TiAs (P-6m2), -3% biaxial strain in the (0001) plane by LDA+SOC -> net moment 0.20 μB/atom